Computed values

At the r²SCAN level, Ag2PtF (R-3m) shows a calculated density of 12.19 g/cc and a N(EF) of 0.236 per eV per atom.